{"formula": "unsupported (011) nanosheet comprising 8 cationic layers of orthorhombic Pca21-ZrO2", "case": "slab at +1.5% equibiaxial strain, polar axis along [001], coverage of 1 OH⁻ (positive face) and 1 H⁺ (negative face) per 39 Å²", "xc": "r2SCAN+rVV10", "remark": "not checked against measurements", "effective coordination number in cation layer 1, counted from the positively polarized surface": 5.6, "effective coordination number in cation layer 2, counted from the positively polarized surface": 6.5, "effective coordination number in cation layer 3, counted from the positively polarized surface": 6.7, "effective coordination number in cation layer 4, counted from the positively polarized surface": 6.6, "effective coordination number in cation layer 5, counted from the positively polarized surface": 6.6, "effective coordination number in cation layer 6, counted from the positively polarized surface": 6.5}
{"formula": "free-standing (100) slab of antipolar orthorhombic (Pbca) HfO2 with 6 cation layers", "case": "top and bottom surfaces each with 1 HCl added per 26 Å², Miller indices of the 10.0 × 5.2 × 5.0 Å cell", "xc": "r2SCAN+rVV10", "remark": "not checked against measurements", "effective coordination number in cation layer 1 from the surface, averaged over both faces": 6.0, "effective coordination number in cation layer 2 from the surface, averaged over both faces": 6.8, "effective coordination number in cation layer 3 from the surface, averaged over both faces": 6.9}